Calculated properties

At the AM05 level, Zr2Ta4C5Si (Pm) shows a D(E) averaged from about 0.4 eV below to about 0.4 eV above EF of 0.313 states/eV per atom.

According to MACE-MPA-0 (machine-learned potential), the point defect Nb_Si in Si (#206) (substitution level 1/64) has a substitution energy of 1.00 eV.

At the TM level, a (100)-oriented Pb2HfRuO6 surface (#87) (11.3 Å slab) (remark: doubtful: the cell may not be fully relaxed) shows a D(E) averaged from about 0.2 eV below to about 0.2 eV above EF of 0.207 states/eV per atom and a spin polarization near EF of -97.77 %.

At the r2SCAN meta-GGA level, Ge substituting for Al (8-fold site) in HfNi4Al3 (R-3m) (1 in 12) shows a D(E) averaged from about 0.4 eV below to about 0.4 eV above EF of 0.519 states/eV per atom.

At the r²SCAN+D3(BJ)-ATM level, P substituting for O (site 2 of 2) in BeH2O2 (P212121) (1 in 16) shows a net magnetic moment of the simulation cell (spin only) of 1 μB.

At the HSE06 hybrid DFT level, a (001)-oriented MoSn2O6 surface (#136) (19.4 Å slab) (remark: doubtful: it includes the strain energy of another functional's geometry) shows an E_surf of 0.77 J m⁻².

At the r2SCAN meta-GGA level, the (010) surface of Cs2TiF4Cl2 (C2/m) (13.7 Å film) shows a valence band maximum below the vacuum level of 7.49 eV.

According to PBEsol+DMFT, the (001) surface of cotunnite-type MnF2 (Pnma) (6.9 Å film) (remark: not the ground state) has a max. long-lived d moment (PM state) of 4.923 μB and a largest instantaneous d-shell magnetic moment of 4.930 μB.